## triclinic ZnFeLa4O8 (P1, #1)
DFT-r2SCAN results
computed gap between occupied and unoccupied bands at the sampled k-points (may overestimate the band gap, reported as 0 below 0.1 eV): 0.96 eV

## tetragonal NiTiSi2 (P4/mmm, #123), under biaxial strain of +1.5% in the (010) plane, other dimensions fixed
DFT-PBEsol results
computed band-gap energy: 0.00 eV

## hexagonal CuMgO2 (P-6m2, #187), biaxially strained by -1% in the (0001) plane
DFT-r2SCAN results
remark: doubtful: the k-mesh, or the interpolation on it, may be too coarse
mean nearest-neighbour distance: 2.004 Å
shortest center-to-vertex distance in the Cu coordination polyhedron: 2.004 Å
distance from copper to the furthest atom in its first coordination sphere: 2.050 Å

## tetragonal Cd2SnS3 (I4/mmm, #139)
DFT-PBE results
ΔEf: -0.47 eV atom⁻¹